First-principles data

A C atom (in C6H16O4V; bonded to H, O and 2 C; one of 2 alike) of the adsorbed product of the step O-VO(OiPr)2* + H2O → O-V(OH)2(OiPr)2* (earlier: VO(OiPr)3 binds at O-H and loses OiPr as iPrOH) on α-cristobalite SiO2(101) with 4.9 single silanols per nm² (coverage 0.61 per nm²) was studied in r²SCAN ΔSCF on r²SCAN+rVV10 geometries (remark: not checked against measurements; the product may have lower forms), where its core-level C 1s binding-energy shift (relative to C bonded to H, O and 2 C in gaseous VO(OiPr)3) equals 0.06 eV, its initial-state part of the C 1s shift (relative to C bonded to H, O and 2 C in gaseous VO(OiPr)3) equals 0.70 eV and its final-state (screening) part of the C 1s shift (relative to C bonded to H, O and 2 C in gaseous VO(OiPr)3) equals -0.64 eV.

A C atom (in C6H18N3Zr; bonded to 3 H and N; one of 6 alike) of reacted Zr(NMe2)4 (split into C6H18N3Zr (on Hf and O) and C2H7N (with H from the slab, with no bond to the surface)) on hydroxylated (-111) face of monoclinic-phase HfO2 bearing 2.3 terminal and 2.3 bridging OH groups per square nanometer (coverage 0.76 per nm²) was studied in r²SCAN ΔSCF on r²SCAN+rVV10 geometries (remark: not checked against measurements; other products may be lower), where its core-level C 1s binding-energy shift (relative to C bonded to 3 H and N in gaseous Zr(NMe2)4, a mean over 8 such atoms) equals -0.17 eV, its initial-state part of the C 1s shift (relative to C bonded to 3 H and N in gaseous Zr(NMe2)4, a mean over 8 such atoms) equals 0.67 eV and its final-state (screening) part of the C 1s shift (relative to C bonded to 3 H and N in gaseous Zr(NMe2)4, a mean over 8 such atoms) equals -0.84 eV.

A C atom (in C3H9Si; bonded to 3 H and Si, and to Ti of the surface) of reacted SiMe3F (split into C3H9Si (on Si and Ti) and F (on Ti)) on bare (001) surface of C54-TiSi2 (coverage 0.64 per nm²) was studied in RPBE ΔSCF on r²SCAN+rVV10 geometries (remark: not checked against measurements; the thin slab distorts; the surface is metastable, as it has a lower form; other products may be lower), where its core-level C 1s binding-energy shift (relative to C bonded to 3 H and Si in gaseous SiMe3F, after adding the adsorbate-free surface's work function) equals -1.88 eV.

Within r²SCAN ΔSCF on r²SCAN+rVV10 geometries, a C atom (bonded to 3 H and N) of intact adsorbed MeNH2 on bare TiN(100) (coverage 0.86 per nm²) (remark: not checked against measurements) is found to have a core-level C 1s binding-energy shift (relative to C bonded to 3 H and N in gaseous MeNH2, after adding the adsorbate-free surface's work function) of -1.61 eV, an initial-state part of the C 1s shift (relative to C bonded to 3 H and N in gaseous MeNH2, after adding the adsorbate-free surface's work function) of 0.89 eV and a final-state (screening) part of the C 1s shift (relative to C bonded to 3 H and N in gaseous MeNH2, after adding the adsorbate-free surface's work function) of -2.50 eV.

A C atom (in CH3; bonded to 3 H, and to 3 W of the surface) of the adsorbed product of the step AlMe2(OiPr) → AlMe(OiPr)* + Me* on clean W(110) (coverage 0.88 per nm²) was studied in r²SCAN ΔSCF on r²SCAN+rVV10 geometries (remark: not checked against measurements; the product may have lower forms), where its core-level C 1s binding-energy shift (relative to C bonded to 3 H and Al in gaseous AlMe2(OiPr), after adding the adsorbate-free surface's work function) equals -0.18 eV, its initial-state part of the C 1s shift (relative to C bonded to 3 H and Al in gaseous AlMe2(OiPr), after adding the adsorbate-free surface's work function) equals 3.05 eV and its final-state (screening) part of the C 1s shift (relative to C bonded to 3 H and Al in gaseous AlMe2(OiPr), after adding the adsorbate-free surface's work function) equals -3.23 eV.

Within HSE06 ΔSCF on r²SCAN+rVV10 geometries, a C atom (in C9H21O3Ti; bonded to H, O and 2 C; one of 3 alike) of the adsorbed product of the step O-H* + Ti(OiPr)4 → O-Ti(OiPr)3* + iPrOH on hydroxylated wurtzite ZnO(10-10) (OH_t 3.0 nm⁻², OH_br 3.0 nm⁻², H2O 3.0 nm⁻²) (coverage 0.75 per nm²) (remark: not checked against measurements; the product may have lower forms) is found to have a core-level C 1s binding-energy shift (relative to C bonded to H, O and 2 C in gaseous Ti(OiPr)4) of -0.53 eV.

Within HSE06 ΔSCF on r²SCAN+rVV10 geometries, a C atom (bonded to 3 H and C; one of 2 alike) of intact adsorbed AlMe2(OiPr) on hydroxylated m-ZrO2(-111) at a bridging OH coverage of 4.5 nm⁻² (coverage 0.75 per nm²) (remark: not checked against measurements; a bond of the surface opens) is found to have a core-level C 1s binding-energy shift (relative to C bonded to 3 H and C in gaseous AlMe2(OiPr)) of -1.00 eV.

A C atom (in C10H24N3W; bonded to 3 H and C; one of 6 alike) of the adsorbed product of the step O-H* + W(NtBu)2(NMe2)2 → O-W(NtBu)2(NMe2)* + HNMe2 on hydroxyl-terminated α-Al2O3(0001) at a bridging OH coverage of 15.3 nm⁻² (coverage 0.73 per nm²) was studied in PBEsol ΔSCF on r²SCAN+rVV10 geometries (remark: not checked against measurements; the product may have lower forms), where its core-level C 1s binding-energy shift (relative to C bonded to 3 H and C in gaseous W(NtBu)2(NMe2)2) equals -1.31 eV.

A C atom (bonded to 3 H and C; one of 2 alike) of intact adsorbed iPrOH on pristine MgO (100) facet (coverage 0.71 per nm²) was studied in PBEsol ΔSCF on r²SCAN+rVV10 geometries (remark: not checked against measurements), where its core-level C 1s binding-energy shift (relative to C bonded to 3 H and C in gaseous iPrOH, a mean over 2 such atoms) equals -0.89 eV.

A C atom (bonded to 2 H, N and C; C-N 1.50 Å, C-C 1.52 Å; one of 2 alike) of intact adsorbed Hf(NEtMe)4 on unpassivated silicon (100) in the p(2×2) tilted-dimer structure (coverage 0.42 per nm²) was studied in r²SCAN ΔSCF on r²SCAN+rVV10 geometries (remark: not checked against measurements), where its core-level C 1s binding-energy shift (relative to C bonded to 2 H, N and C in gaseous Hf(NEtMe)4) equals 0.08 eV, its initial-state part of the C 1s shift (relative to C bonded to 2 H, N and C in gaseous Hf(NEtMe)4) equals 1.74 eV and its final-state (screening) part of the C 1s shift (relative to C bonded to 2 H, N and C in gaseous Hf(NEtMe)4) equals -1.66 eV.

Within PBEsol ΔSCF on r²SCAN+rVV10 geometries, a C atom (bonded to 3 H and C; one of 4 alike) of intact adsorbed Hf(NEtMe)4 on clean Al(111) (coverage 0.69 per nm²) (remark: not checked against measurements; the hole is probably overscreened in this small cell; a charge-transfer final state, so the main line may lie higher) is found to have a core-level C 1s binding-energy shift (relative to C bonded to 3 H and C in gaseous Hf(NEtMe)4, after adding the adsorbate-free surface's work function) of -0.43 eV.

Within HSE06 ΔSCF, a C atom (bonded to 4 Si at 1.89 to 1.90 Å; 3.2 Å from the defect's centre; 3.2 Å into the 4H-SiC from the interface at the C face (000-1) of 4H-SiC) at interstitial H (charge +1; 2.3 Å into the 4H-SiC from the interface at the C face (000-1) of 4H-SiC) in a stack of 4H-SiC with a nitrided SiO2 dielectric on its polar faces (remark: atoms' shifts narrowly missed their lab check; one small model of the interface) is found to have a core-level C 1s binding-energy shift (relative to the mean line inside the 4H-SiC without the defect) of 0.46 eV.

A C atom (bonded to 2 H, O and C) of intact adsorbed EtOH on bare bixbyite In2O3(111) (coverage 0.56 per nm²) was studied in HSE06 ΔSCF on r²SCAN+rVV10 geometries (remark: not checked against measurements), where its core-level C 1s binding-energy shift (relative to C bonded to 2 H, O and C in gaseous EtOH) equals -0.23 eV.

Within RPBE ΔSCF on r²SCAN+rVV10 geometries, a C atom (bonded to H and 2 C) of intact adsorbed Pt(MeCp)Me3 on clean Ru(0001) (coverage 0.99 per nm²) (remark: not checked against measurements; partly dissociated, with a bond stretched by over 18%; at best metastable, as a reacted form is lower) is found to have a core-level C 1s binding-energy shift (relative to C bonded to H, 2 C and Pt in gaseous Pt(MeCp)Me3, 1.43, 1.43 and 2.33 Å from its heavy neighbours, after adding the adsorbate-free surface's work function) of -1.49 eV.

Within r²SCAN ΔSCF on r²SCAN+rVV10 geometries, a C atom (in C6H18HfN3; bonded to 3 H and N; C-N 1.45 Å) of the adsorbed product of the step Hf(NMe2)4 → Hf(NMe2)3* + NMe2* on bare Ir(111) (coverage 0.98 per nm²) (remark: not checked against measurements; the product may have lower forms; the hole is probably overscreened in this small cell) is found to have a core-level C 1s binding-energy shift (relative to C bonded to 3 H and N in gaseous Hf(NMe2)4, a mean over 8 such atoms, after adding the adsorbate-free surface's work function) of 0.28 eV and a final-state (screening) part of the C 1s shift (relative to C bonded to 3 H and N in gaseous Hf(NMe2)4, a mean over 8 such atoms, after adding the adsorbate-free surface's work function) of -1.61 eV.

A C atom (in C2H5Zn; bonded to 2 H, C and Zn) of the adsorbed product of the step O-H* + ZnEt2 → O-ZnEt* + C2H6 on hexagonal La2O3(0001) hydroxylated to 10.0 OH groups/nm² (coverage 0.83 per nm²) was studied in PBEsol ΔSCF on r²SCAN+rVV10 geometries (remark: not checked against measurements; one of several forms of this termination; the surface is metastable, as it has a lower form; the product may have lower forms; a little less sure, as it converged slowly), where its core-level C 1s binding-energy shift (relative to C bonded to 2 H, C and Zn in gaseous ZnEt2) equals -2.05 eV.